Computed values

CsLuScCAs (P4mm), 1 + 1 superlattice by PET-OMAD-S (machine-learned potential) → E_form -0.38 eV atom⁻¹
PbSiSnGe (Pm), m/n superlattice, m = 2, n = 2 by TPSS (remark: doubtful: it includes the strain energy of another functional's geometry) → E_form 0.28 eV atom⁻¹
HgPbMg₂Se₄ (P3m1), m/n superlattice, m = 1, n = 1 by r2SCAN → E_form -0.88 eV atom⁻¹
HfMoCN (P3m1), m/n superlattice, m = 3, n = 3 by PET-OMAD-S (machine-learned potential) → E_form -0.59 eV atom⁻¹
In4P2SbAs (P-4m2), 1 + 1 superlattice by PET-MAD-S 1.6+D3(BJ) (machine-learned potential) → E_form -0.29 eV atom⁻¹
TaWSe₄ (P-6m2) by PBE+D3(BJ) → E_form -0.68 eV atom⁻¹
ordered NiSb₀.₂₅P₀.₂₅As₀.₅ (Pmm2), m/n superlattice, m = 1, n = 1 by PBEsol → E_form -0.33 eV atom⁻¹
CoNiCu2 (P4mm) by PET-OMat-S (machine-learned potential) → E_form 0.04 eV atom⁻¹
AlBNAs (P3m1) by PBE → E_form -0.53 eV atom⁻¹
SnBiSbTe₄, 2D sheet by optB88-vdW (remark: doubtful: it includes the strain energy of another functional's geometry) → E_form -0.17 eV atom⁻¹
CdMnS2 (P3m1) by SevenNet-0 (machine-learned potential) → E_form -0.59 eV atom⁻¹
ordered K₀.₅Na₀.₅LiTe (Pmma), m/n superlattice, m = 1, n = 1 by SCAN (remark: doubtful: it includes the strain energy of another functional's geometry) → E_form -1.17 eV atom⁻¹
In2BiSbSe4 (C2/m) by PET-OMat-S (machine-learned potential) → E_form -0.35 eV atom⁻¹
GeSb₂S₄, 2D sheet by rev-vdW-DF2 → E_form -0.29 eV atom⁻¹
Y2TaNbO8 (P-4m2), 2 + 2 superlattice by PBEsol (remark: doubtful: it includes the strain energy of another functional's geometry) → E_form -3.21 eV atom⁻¹
Pb2ZrRuO6 (R3m) by PBE → E_form -1.74 eV atom⁻¹